compound; space group; system; experimental value; method; remark; computed band gap E_g [eV]
rhombohedral LiLaTe2; R-3m; -; -; HSE; -; 1.47
monoclinic Co3PtNi2; C2/m; (110) surface, 9.7 Å film; -; GGA-PBEsol; -; 0.00
orthorhombic TiNbO4; Pmma; (100) surface, 5.8 Å film; -; GGA-PBEsol; -; 0.00
monoclinic Si3GeS4; C2; -; -; r2SCAN+D3(BJ); -; 0.43
LaSb; P4/mmm; -; LaSb (NaCl type, Fm-3m): band gap 0 eV (a metal, no gap); r2SCAN+rVV10; -; 0.00
LiCu3ZrTe4; P-43m; -; -; PBEsol0; -; 2.78
tetragonal Na3GaI4; I4/mmm; -; -; HSE12; -; 2.96
Fe5As; Cmmm; -; -; r²SCAN; doubtful: it relaxed to a cell whose proportions differ from the given one's by over 8%; 0.00
tetragonal Ti2RhPtCu2Al2; P-4m2; -; -; r2SCAN+SOC; -; 0.00
orthorhombic YNiAl2; Cmmm; (100) surface, 10.4 Å film; -; GGA-PBEsol; -; 0.00
trigonal TiNiAl2; P3m1; -; -; GGA-PBEsol; -; 0.00
orthorhombic MoCoP; Pnma; (100) surface, 11.5 Å film; -; GGA-PBEsol; -; 0.00